HSE06 predicts that tetragonal ZnCuTi2 (space group I4/mmm) has a computed bandgap energy of 0.0 eV. r²SCAN gives InGaAl4P6 (space group P3m1) (-3% biaxial strain in the (0001) plane, other dimensions held) (remark: without LO-TO splitting) an ω_max(Γ) of 508 1/cm.